Simulation summary

Crystal	Symmetry	Case	Functional	Result
Ti2PSe2	R-3m, no. 166	two-dimensional structure, N = 2 layers	HSE06+D3(BJ)	density of states within about 0.2 eV of the Fermi energy 0.324 states/eV per atom
CsCo3O6	C2/m	(010) surface, 8.4 Å film	r²SCAN	average nearest-neighbor distance ⟨dNN⟩ 1.930 Å; film thickness (nucleus to nucleus) 7.054 Å; shortest interatomic contact 1.712 Å
BiSb2Te3	P-3m1, no. 164	N_Te (next to 3 Sb), 1/18 substitution	PET-OMAD-S+D3(BJ) (machine-learned potential)	substitution energy E_sub 2.05 eV
Co7Hf4Ge6	Im-3m, no. 229	Ni_Co (6-fold site), doped with 7.14% nickel	r²SCAN	density of states within about 0.4 eV of the Fermi energy 0.512 states/eV per atom
SnPd2Se3	P-3m1, no. 164	(0001) facet, slab thickness = 10.0 Å	HSE06	work function 4.71 eV
PdPtRhTi	P-1, no. 2	-	PBEsol	compression modulus 246 GPa
Ni4Rh	I4/m, no. 87	(110) facet, slab thickness = 7.9 Å	PBEsol	specific surface energy 2.74 J/m²
Zn7NiY2	P-4m2, no. 115	Zn_i×, 30-atom cell, chemical potentials of the pure elements	r²SCAN	formation energy E_f 0.54 eV
AgAuCa6	I4/mmm, no. 139	Ar_i×, calculated in a cell of 32 atoms	r²SCAN	density of states within about 0.4 eV of the Fermi energy 0.815 states/eV per atom
Mn4Sc4Si3Ge	Pm, no. 6	-	HSE06	heat of formation -0.62 eV atom⁻¹
TiGeO4	P21/c, no. 14	(001) facet, slab thickness = 7.4 Å	PBEsol	ionization potential (IP) 6.68 eV
IrRe3Ta4	Pmmm, no. 47	-	PBEsol	computed bandgap energy 0.00 eV
PoSe	P4/mmm, no. 123	-	WC	compression modulus 56 GPa
TiZr3S4Se4	-	two-dimensional structure	PBEsol	electron affinity (EA) 5.44 eV
ilmenite-type VCuO3	R-3, no. 148	Fe_V, 1/8 substitution	r²SCAN	substitution energy E_sub 3.75 eV
Sr2CuO3	Immm	C substituting for O (next to 2 Cu), 16.7% C	r²SCAN	density of states within about 0.4 eV of the Fermi energy 0.278 states/eV per atom